First-principles data

With HSE06, we obtain for nitrogen vacancy near the HfO2/GaN(0001) interface (interface 1: Ga-polar GaN(0001) against HfO2, site 4.1 Å into GaN with 4 Ga neighbours) (remark: one site in one model) a total spin moment in charge state +2 of 1 μ_B, a minimum gallium–gallium separation across the vacancy in the +2 charge state of 3.50 Å and a largest local magnetic moment by Hirshfeld analysis, on Ga, charge state +2 of 0.17 μ_B.

Calculations on C on O's site with added H near the interface of amorphous Al2O3 on amorphous InGaZn4O7 (1.9 Å into the amorphous InGaZn4O7 from interface 1) with HSE06 (remark: one site in one model) yield a total spin moment in charge state +1 of 0.00 μ_B.

With HSE06+D3(BJ), we obtain for a V_S–2H complex near the a-HfO2/monolayer MoS2 interface (within 1L MoS2, 1.5 Å away from interface no. 1) (remark: one site in one model) a total spin moment in charge state -2 of 0.00 μ_B.

Calculations on O vacancy in the vicinity of the a-Al2O3/a-HfO2 interface (at a depth of 0.9 Å in amorphous Al2O3 from interface 1, with 2 Al and 1 Hf nearest neighbors) with HSE06 (remark: one site in one model) yield a total spin moment in charge state +1 of 1 μ_B, a minimum aluminum–aluminum separation across the vacancy in the +1 charge state of 3.57 Å and a largest local magnetic moment by Hirshfeld analysis, on Al, charge state +1 of 0.42 μ_B.

With r²SCAN, we obtain for a single Sc impurity in hydrogenated a-SiC with 42% H (total cell charge +1, mean over cells of the lowest-energy site) (remark: the glass is a bond-switching model) a total spin moment of the cell of 0.0 μ_B.

Calculations on a near-interface V_P-H defect in an Al2O3/In-terminated InP(001) stack (2.0 Å below interface 1 on the InP side, top Al2O3/cation-terminated InP(001) interface) with HSE06 (remark: one site in one model) yield a total spin moment in charge state 0 of 0.00 μ_B, a shortest interatomic distance from the H atom to a bonded neighbour, In, charge state 0 of 1.738 Å and a Q(H) from IAO analysis, charge state 0 of -0.16 e.

With HSE06, we obtain for a Ga vacancy near the interface of SiO2 on the polar faces of Al0.25Ga0.75N (at 5.8 Å into Al0.25Ga0.75N off interface 1, the Al0.25Ga0.75N (0001) metal-polar face bordering SiO2, with bonds to 4 N) (remark: one site in one model; the defect moves or rebonds away from this site) a total spin moment in charge state +4 of 1 μ_B, a minimum nitrogen–nitrogen separation across the vacancy in the +4 charge state of 1.11 Å and a largest local magnetic moment by Hirshfeld analysis, on N, charge state +4 of 0.72 μ_B.

With HSE06, we obtain for O vacancy in the vicinity of the a-SiO2/a-La2O3 interface (4-coordinated site (all La) in amorphous La2O3, 1.8 Å away from interface 1) (remark: one site in one model) a total spin moment in charge state +1 of 1 μ_B, a minimum lanthanum–lanthanum separation across the vacancy in the +1 charge state of 4.04 Å and a largest local magnetic moment by Hirshfeld analysis, on La, charge state +1 of 0.28 μ_B.

With HSE06, we obtain for a vacant O site with 2 N occupying 2 adjacent O sites, near the amorphous HfO2/amorphous SiO2 interface (a-HfO2 side of interface 1, d = 1.2 Å) (remark: one site in one model) a total spin moment in charge state -2 of 0.00 μ_B.

With HSE06, we obtain for an As vacancy near the interface of In0.5Al0.5As strained in-plane to the In0.5Ga0.5As(001) lattice (at a depth of 9.5 Å in the In0.5Ga0.5As from interface 2, with 2 Ga + 2 In as nearest neighbors) (remark: one site in one model) a total spin moment in charge state 0 of 1 μ_B, a minimum indium–indium separation across the vacancy in the 0 charge state of 3.01 Å and a largest local magnetic moment by Hirshfeld analysis, on Ga, charge state 0 of 0.34 μ_B.

With HSE06, we obtain for C_O-H complex near the a-HfO2/a-InGaZnO4 interface (a-InGaZnO4 side of interface 1, d = 0.9 Å) (remark: one site in one model) a total spin moment in charge state +5 of 0.00 μ_B.

Calculations on an O vacancy with added H near the interface of orthorhombic Hf0.5Zr0.5O2(100) on amorphous SiO2 (1.8 Å into the orthorhombic Hf0.5Zr0.5O2 from interface 2) with HSE06 (remark: one site in one model) yield a total spin moment in charge state +1 of 0.00 μ_B, a shortest interatomic distance from the H atom to a bonded neighbour, Hf, charge state +1 of 2.033 Å and a Q(H) from IAO analysis, charge state +1 of -0.34 e.

Calculations on a single H atom on suspended graphene containing a 21.8° pentagon-heptagon tilt grain boundary (at the transition state for permeation) with rev-vdW-DF2 on r2SCAN+rVV10 geometries (remark: bonds of the sheet break open) yield a M_tot (spin) of 1 μ_B.

With HSE06, we obtain for interstitial O near the interfaces of the Si(001)/SiO2/ZrO2 stack (2.4 Å into the amorphous SiO2 from interface 3, the second interface of SiO2 with ZrO2, bonded to 2 Si at charge 0, bonded to 2 Si at charge -2) (remark: one site in one model) a total spin moment in charge state -2 of 0.00 μ_B, a shortest interatomic distance from the O atom to a bonded neighbour, Si, charge state -2 of 1.581 Å and a Q(O) from IAO analysis, charge state -2 of -0.93 e.

With HSE06, we obtain for a near-interface V_Ga at SiO2/GaN(1-100) (at a depth of 0.6 Å in the GaN from interface 2, with 3 N + 1 O as nearest neighbors) (remark: one site in one model; the carrier is trapped on other atoms nearby) a total spin moment in charge state +2 of 1 μ_B, a minimum nitrogen–nitrogen separation across the vacancy in the +2 charge state of 1.09 Å and a largest local magnetic moment by Hirshfeld analysis, on Ga, charge state +2 of 0.24 μ_B.

With HSE06-D3(BJ) on r2SCAN+rVV10 geometries, we obtain for one Br guest atom on free-standing monolayer h-BN containing a four-atom pore (one N site and its three neighbours) whose 6 rim atoms each bear one H (at the transition state for permeation) a M_tot (spin) of 1 μ_B and a computed electronic bandgap at the Gamma point (periodic sheet, 74 atoms) of 1.67 eV.